NbSe2 (niobium diselenide) (P6_3/mmc), 2D slab, number of layers: 3 by PBE+D3(BJ) → average distance from each atom to its closest neighbor 2.594 Å, distance between the outermost atomic planes 16.03 Å, average interlayer spacing 6.328 Å
NaAuO2 (sodium aurate) (C2/m), (100) facet, 6.0 Å thick layer by PBE0@PBE → electron affinity χ 3.76 eV
C16 Zr2Ni, (101) facet, 8.0 Å thick layer by r²SCAN → average distance from each atom to its closest neighbor 2.605 Å, distance between the top and bottom atomic planes of the slab 6.643 Å, minimum atomic pair distance r_min 2.535 Å
Ge5SiAsP5 (Cm), sheet, 3 layers by HSE06@PBE → theoretical energy band gap 1.07 eV
Sn2Sb4S3Te5 (Pm) by LDA (remark: doubtful: it includes the strain energy of another functional's geometry) → E_f -0.19 eV atom⁻¹
ordered Zn2Sn0.5Si0.5O4 (I-4) by PBEsol → theoretical largest gap near E_F 1.743 eV, theoretical E_LUMO − E_HOMO 1.743 eV
ε-indium(III) sulfide, point defect Cd_{In}, substituted fraction x = 1/12 by PBE → maximum local spin moment 0.080 μ_B
willemite-II silicon nitride, point defect Al_{Si}, substituted fraction x = 1/12 by PBE+D3(BJ) → total magnetic moment per cell 1 μ_B, maximum local spin moment 0.102 μ_B
layered perovskite KLaTiO4 by SevenNet-0 (machine-learned potential) → E_f -3.04 eV atom⁻¹
Si (silicon), point defect V_{Si}^0, pure-element reservoirs, 32-atom supercell by modified Tersoff (force field) → formation energy 3.54 eV [expt.: Si (Fd-3m): vacancy formation energy = 3.95 eV (single crystal, from unified metal diffusion and crystal growth defect data)]
Ni2AsI (P-6m2), (11-20) facet, 3.7 Å thick layer by PBEsol → electronic density of states near the Fermi level (within about 0.2 eV) 1.040 states/eV per atom
ordered GaTe0.5Se0.5 (P3m1), 2D slab, number of layers: 2 by LDA (remark: doubtful) → VBM depth below vacuum 5.45 eV
ordered In0.75Ga0.25Sb0.25P0.75 (Amm2) by PBEsol → Voigt–Reuss–Hill shear modulus 31.54 GPa, isotropic Young's modulus in the Voigt–Reuss–Hill (VRH) scheme 81.00 GPa, max. Γ phonon freq. (computed cell) 322.4 cm-1, mixing energy relative to In3GaSb4 and In3GaP4 in the Amm2 structure 16.02 meV/atom, Poisson's ratio (Hill) 0.284, empirically predicted hardness H_V 4.763 GPa
La3Y3Nb2O14 (C2) by PBE (remark: doubtful: it includes the strain energy of another functional's geometry) → mixing energy relative to La3NbO7 and Y3NbO7 in the Cmcm structure 4.448 meV/atom
CuO (copper(II) oxide) (P4_2/mmc), point defect N_{O}, substituted fraction x = 1/16 by PBEsol+D3(BJ) → electronic density of states near the Fermi level (within about 0.4 eV) 0.519 states/eV per atom
Pt3TeSe5 (Cm), point defect V_{Se}^0 (site 4 of 5), pure-element reservoirs, 27-atom supercell by optB88-vdW (remark: doubtful: it includes the strain energy of another functional's geometry) → formation energy 2.07 eV
La6PbSn (P4/mmm), Ca substituting for La (next to 8 La, 2 Pb and 2 Sn), 16.7% Ca by PBE → electronic density of states near the Fermi level (within about 0.4 eV) 1.209 states/eV per atom
Zn8S7Se (P3m1), Li substituting for Zn (site 4 of 8), 12.5% Li by PBE (remark: doubtful: the moment doesn't fit the electron count, so bands are partly filled on this k-mesh) → total magnetic moment per cell 0.500 μ_B, maximum local spin moment 0.290 μ_B
B11 ZrAg, (110) facet, 9.7 Å thick layer by rev-vdW-DF2 (remark: doubtful: it includes the strain energy of another functional's geometry) → surface energy per unit area 1.67 J m-2
Cd8Se3STe4 (P3m1) by PET-MAD-S 1.6 (machine-learned potential) → C44 10.28 GPa, max. Γ phonon freq. (computed cell) 250.3 cm-1, mixing energy relative to Cd2STe and Cd2SeTe in the P3m1 structure 0.106 meV/atom, Poisson's ratio (Hill) 0.364, longitudinal acoustic velocity (polycrystalline average) 3.284 km/s, v_t (polycrystal) 1.517 km/s
Na3PN2O6 (Imm2) by PBE+D3(BJ) → electron effective mass m* 2.36 mₑ
W4SSe7 (P3m1), neutral W vacancy (site 1 of 4), 36-atom cell by PBE+D3(BJ) → average displacement of first-nearest-neighbor atoms away from the defect site -0.061 Å, largest host-atom relaxation distance 0.065 Å
CuAu-ordered GaAs0.5P0.5 (P-4m2) by PBE+D3 → Debye temperature derived from elastic moduli 365.1 K
AlH3 (R-3c), (11-20) surface, 11.2 Å film by AM05 (remark: doubtful: it includes the strain energy of another functional's geometry) → surface energy per unit area 0.57 J m-2
wurtzite magnesium telluride, (10-10) facet, 12.0 Å thick layer by LDA (remark: doubtful: it includes the strain energy of another functional's geometry) → surface energy per unit area 0.38 J m-2
ordered CdS0.5Se0.5 (P3m1), point defect S_{Se}^0, supercell size: 36 atoms by HSE06 → theoretical largest gap near E_F 1.885 eV, theoretical E_LUMO − E_HOMO 1.885 eV
Al10InGaN12 (C2/m) by LDA → directional harmonic mean hole mass ⟨1/m_h*⟩⁻¹ 0.768 mₑ
benitoite (BaTiSi3O9), point defect Li_{i}^0, supercell size: 28 atoms by B3LYP → theoretical largest gap near E_F 3.449 eV, total magnetic moment per cell 1 μ_B, maximum local spin moment 0.683 μ_B
Sr2Pb3 (P4/mbm), (100) facet, 16.9 Å thick layer by r2SCAN+D3(BJ) → electronic density of states near the Fermi level (within about 0.2 eV) 0.532 states/eV per atom
GeC (germanium carbide) (R-3m), (11-20) facet, 9.8 Å thick layer by PBE → E_vac − E_F 4.50 eV
ordered Cs0.25K0.75I0.25Br0.75 (Pm-3m), point defect V_{Cs}^0, supercell size: 32 atoms by PBE0 → total magnetic moment per cell 1 μ_B
PtSSe (P-3m1), 2D slab, number of layers: 2 by revPBE → VBM depth below vacuum 4.59 eV